Computed values

La3Al (Pm-3m)
functional: PBE+D3(BJ)
remark: doubtful
average Fermi velocity: 3.134 10⁵ m/s

face-centered cubic hafnium metal
functional: PBE+SOC
remark: doubtful
average Fermi velocity: 4.323 10⁵ m/s